{"compound": "Au₂BiS₄Sb", "space_group": "Cc, No. 9", "system": "+1.5% uniaxial strain along [001]", "method": "r²SCAN", "remark": "doubtful: the cell may not be fully relaxed", "computed band gap [eV]": 1.5}